compound; space group; case; functional; theoretical band gap [eV]
Ta3Nb2VN6; P3; -1.2% biaxial strain in the (0001) plane; DFT (r2SCAN); 0.00
VAl5; R-3c; +1% biaxial strain in the (0001) plane; DFT (PBEsol); 0.00
Bi2S3; -; 2D sheet; DFT (PBEsol); 1.03
rutile WO2; #136; at 2.5 GPa; DFT (PBEsol); 0.00